Compound, Space group, Method, Rigidity modulus [GPa], Young's modulus [GPa]
orthorhombic Ag₃AsS₄ (silver thioarsenate), Pmn2₁, DFT (r2SCAN), 12, 34